Simulation summary

compound	space group	theory	formation energy per atom [eV per atom]
CLa2RuZn	P4/mmm	DFT-r2SCAN	-0.32
Ti3Zn4Zr	P4/mmm	DFT-r2SCAN	-0.24
Al2NiPt3Y2	P3m1	DFT-r2SCAN	-1.09
Co17Y2	R-3m	DFT-r2SCAN	-0.07
Pt2Ag3Au2	C2/m	DFT-r2SCAN	-0.03
SrFeAl4	Pmma	DFT-r2SCAN	-0.23
francisite-type BiCu3IO8Se2	-	r2SCAN+U+rVV10	-0.95
BaGaAl	Cm	DFT-r2SCAN	-0.43